Ni8Co3Mn3O16 (C2/m) by r2SCAN+U => calculated smallest direct gap 1.38 eV
Ta7Si5As6Se (P-4m2, No. 115) by r²SCAN => magnetic moment per atom 0.00 μB per atom
Tl2TiO5 (Pnma, No. 62) by r2SCAN+rVV10 => average volume per atom 13.3 Å3/atom
LiCuBeSnS4(101) (I-4, No. 82) by r²SCAN (remark: may be polar) => specific surface energy 0.57 J m⁻²
BaZrSe3 (Pnma, No. 62) by r2SCAN+rVV10 => average volume per atom 27.4 Å3/atom
LiMg2Hg2AlS6 (P1, No. 1) by r2SCAN+rVV10 => D_calc 4.17 g cm⁻³, cohesion energy 3.49 eV atom⁻¹
Ta2FeCoSiSb (Pmn21) by r2SCAN+rVV10 => average volume per atom 15.8 Å3/atom
CaHfO3 (R-3, No. 148) by LDA => ΔHf -3.69 eV atom⁻¹ [measured: CaHfO3 (Pnma): formation enthalpy = -425.1 kcal/mol (298 K)]